DFT results

- Hf$_{2}$O$_{6}$Zr (space group Immm), at 9 GPa: GGA-PBEsol atomic volume 10.3 Å^3/atom
- Ca3AsTaO7 (space group I4mm): PBE+D3(BJ) density ρ 4.941 g/cm3, avg. NN distance r$_{NN}$ 2.047 Å, a-axis lattice constant 3.990 Å, lattice parameter c 20.60 Å, ⟨d⟩ from the As site to its 4 NNs 1.970 Å